Computed values

| compound | case | theory | remark | highest value over 7 quenched samples of the change in the mean O 1s less Zn 2p binding-energy difference relative to crystalline ZnO [eV] | 1σ of Δ⟨EB(O 1s) − EB(Zn 2p)⟩ over 7 quenched samples [eV] |
|---|---|---|---|---|---|
| a-GaZnO (Ga:Zn = 1:5) | pristine structure | LAK ΔSCF on r2SCAN geometries | such values missed their lab check; a learned potential made the glass | -0.11 | 0.1 |